compound & symmetry & case & method & remark & result \\
\hline
wurtzite aluminum nitride & P63mc & nearest-neighbor Ca_Al–B_Al pair, charge +1, spin 1, about C1 symmetry, nucleus: N with 3 Al at 1.90 to 1.92 Å and 1 Ca at 2.25 Å, 3.15 Å from the atom with the most spin & HSE06 hybrid DFT & - & ¹⁴N Fermi contact hyperfine constant 11.0 MHz; dipolar hyperfine coupling T of ¹⁴N (A∥ = A_iso + 2T) 17.6 MHz; quadrupolar coupling constant C_Q for nitrogen-14 5.18 MHz; η 0.03; integrated spin magnetization in the atom's Voronoi volume 0.744 electrons; local s-channel spin population (PAW-sphere projection) 0.017 electrons \\
sinoite (disilicon dinitride oxide) & - & nearest-neighbor N_O–B_Si pair, charge +1, spin 1/2, about C1 symmetry, nucleus: N with 3 Si at 1.66 to 1.75 Å, 2.99 Å from the atom with the most spin & HSE06 hybrid DFT & - & ¹⁴N Fermi contact hyperfine constant 1.45 MHz; dipolar hyperfine coupling T of ¹⁴N (A∥ = A_iso + 2T) 0.86 MHz; quadrupolar coupling constant C_Q for nitrogen-14 -2.15 MHz; η 0.15; integrated spin magnetization in the atom's Voronoi volume 0.013 electrons; local s-channel spin population (PAW-sphere projection) 0.001 electrons \\
c-boron nitride & - & Mg_B, charge 0, spin 1/2, about C3v symmetry, nucleus: N with 3 B at 1.50 to 1.51 Å and 1 Mg at 1.82 Å, 3.02 Å from the atom with the most spin, mean of 3 alike & HSE06 hybrid DFT & - & ¹⁴N Fermi contact hyperfine constant 0.91 MHz; dipolar hyperfine coupling T of ¹⁴N (A∥ = A_iso + 2T) 1.99 MHz; quadrupolar coupling constant C_Q for nitrogen-14 -3.17 MHz; η 0.04; integrated spin magnetization in the atom's Voronoi volume 0.031 electrons; local s-channel spin population (PAW-sphere projection) 0.001 electrons \\
4H-silicon carbide & - & nearest-neighbor N_i–Ti_Si pair, 4H polytype, charge +2, spin 1/2, on the quasi-cubic site of Si, about Cs symmetry, nucleus: N with 1 C at 1.26 Å, 1 Si at 1.83 Å and 1 Ti at 2.15 Å, part of the defect and with the most spin & DD-PBE0 on HSE06 geometries & - & ¹⁴N Fermi contact hyperfine constant 18.9 MHz; dipolar hyperfine coupling T of ¹⁴N (A∥ = A_iso + 2T) 27.7 MHz; quadrupolar coupling constant C_Q for nitrogen-14 2.27 MHz; integrated spin magnetization in the atom's Voronoi volume 0.490 electrons \\
wurtzite GaN & P63mc & Cd on Ga's site next to Mg on Ga's site, charge 0, spin 1, about Cs symmetry, nucleus: N with 3 Ga at 1.95 to 1.96 Å and 1 Cd at 2.21 Å, 3.61 Å from the atom with the most spin & r2SCAN on HSE06 geometries & in a test radical the isotropic part was over 25% off the all-electron value & ¹⁴N Fermi contact hyperfine constant 8.96 MHz; dipolar hyperfine coupling T of ¹⁴N (A∥ = A_iso + 2T) 6.54 MHz \\
beta-silicon nitride & P63/m & Pd_Si, charge -3, spin 1/2, about C1 symmetry, nucleus: N with 3 Si at 1.72 to 1.77 Å, 4.73 Å from the atom with the most spin & r2SCAN on HSE06 geometries & in a test radical the isotropic part was over 25% off the all-electron value & ¹⁴N Fermi contact hyperfine constant 4.90 MHz; dipolar hyperfine coupling T of ¹⁴N (A∥ = A_iso + 2T) 0.69 MHz \\
HfSiO4 & I41/amd & F on O's site next to N on O's site, charge +1, spin 1/2, about Cs symmetry, nucleus: N with 1 Si at 1.74 Å and 2 Hf at 2.19 to 2.28 Å, part of the defect and with the most spin & PBEsol on HSE06 geometries & - & ¹⁴N Fermi contact hyperfine constant 17.5 MHz; dipolar hyperfine coupling T of ¹⁴N (A∥ = A_iso + 2T) 35.4 MHz; quadrupolar coupling constant C_Q for nitrogen-14 5.26 MHz; integrated spin magnetization in the atom's Voronoi volume 0.790 electrons \\
bixbyite yttria & - & nearest-neighbor V_O–N_O pair, charge 0, spin 1/2, about C1 symmetry, nucleus: N with 4 Y at 2.20 to 2.28 Å, part of the defect, 4.51 Å from the atom with the most spin & PBEsol on HSE06 geometries & - & ¹⁴N Fermi contact hyperfine constant 3.02 MHz; dipolar hyperfine coupling T of ¹⁴N (A∥ = A_iso + 2T) 1.00 MHz; quadrupolar coupling constant C_Q for nitrogen-14 -0.56 MHz; integrated spin magnetization in the atom's Voronoi volume 0.029 electrons \\
baddeleyite-type hafnia & - & nearest-neighbor N_i–Ta_Hf pair, charge +1, spin 1/2, about C1 symmetry, nucleus: N with 1 O at 1.34 Å, 1 Ta at 2.10 Å and 2 Hf at 2.20 to 2.44 Å, part of the defect and with the most spin & r2SCAN on HSE06 geometries & this charge is never the stable one; in a test radical the isotropic part was over 25% off the all-electron value & ¹⁴N Fermi contact hyperfine constant 31.1 MHz; dipolar hyperfine coupling T of ¹⁴N (A∥ = A_iso + 2T) 28.7 MHz \\